## tetragonal Au3MoZr4 (space group No. 123)
DFT-r2SCAN results
states at the Fermi level per eV per atom of its element (Zr 4d): 1.03
states at the Fermi level per eV per atom of its element (Mo 4d): 0.96
states at the Fermi level per eV per atom of its element (Au 5d): 0.15

## monoclinic Ag3Ga3La (space group No. 11)
DFT-r2SCAN results
states at the Fermi level per eV per atom of its element (La 5d): 0.75
states at the Fermi level per eV per atom of its element (La 4f): 0.095
states at the Fermi level per eV per atom of its element (Ag 4d): 0.062
states at the Fermi level per eV per atom of its element (Ga 4s): 0.039
states at the Fermi level per eV per atom of its element (Ga 4p): 0.39

## monoclinic Si2Sr2Zn (space group No. 12)
DFT-r2SCAN results
states at the Fermi level per eV per atom of its element (Sr 4d): 0.40
states at the Fermi level per eV per atom of its element (Zn 3d): 0.005
states at the Fermi level per eV per atom of its element (Si 3p): 0.16

## monoclinic Ge5La4Si2 (space group No. 10)
DFT-r2SCAN results
states at the Fermi level per eV per atom of its element (La 5d): 0.38
states at the Fermi level per eV per atom of its element (La 4f): 0.12
states at the Fermi level per eV per atom of its element (Ge 4s): 0.058
states at the Fermi level per eV per atom of its element (Ge 4p): 0.29
states at the Fermi level per eV per atom of its element (Si 3p): 0.18

## tetragonal AgGa2Zr2 (space group No. 127)
DFT-r2SCAN results
states at the Fermi level per eV per atom of its element (Zr 4d): 0.86
states at the Fermi level per eV per atom of its element (Ag 4d): 0.13
states at the Fermi level per eV per atom of its element (Ga 4s): 0.027
states at the Fermi level per eV per atom of its element (Ga 4p): 0.31

## triclinic CoO6OsYb2 (space group No. 2)
r2SCAN+U results
states at the Fermi level per eV per atom of its element (Yb 5d): 0.039
states at the Fermi level per eV per atom of its element (Yb 4f): 4.40
states at the Fermi level per eV per atom of its element (Co 3d): 0.018
states at the Fermi level per eV per atom of its element (Os 5d): 0.33
states at the Fermi level per eV per atom of its element (O 2p): 0.050

## inverse perovskite InLu3N
DFT-r2SCAN results
states at the Fermi level per eV per atom of its element (Lu 5d): 0.58
states at the Fermi level per eV per atom of its element (Lu 4f): 0.002
states at the Fermi level per eV per atom of its element (In 5s): 0.001
states at the Fermi level per eV per atom of its element (In 5p): 0.011
states at the Fermi level per eV per atom of its element (N 2p): 0.030

## Fe2RhPt (space group P4/mmm)
DFT-r2SCAN results
states at the Fermi level per eV per atom of its element (Fe 3d): 0.62
states at the Fermi level per eV per atom of its element (Rh 4d): 0.42
states at the Fermi level per eV per atom of its element (Pt 5d): 0.22